Co8Ni (space group I4/mmm, #139), neutral vacant Co site (Va_Co) (next to 10 Co and 2 Ni), supercell of 27 atoms by PBEsol+DMFT → maximum long-time d-shell magnetic moment in the paramagnetic phase 1.050 μ_B, max. d-shell μ_inst 1.697 μ_B
inverse Heusler Fe2CoGe, Cu-for-Fe substitution (Cu_Fe) (next to 4 Fe and 4 Ge), Cu doping level: 25% by PBEsol+DMFT → maximum long-time d-shell magnetic moment in the paramagnetic phase 2.454 μ_B, max. d-shell μ_inst 2.668 μ_B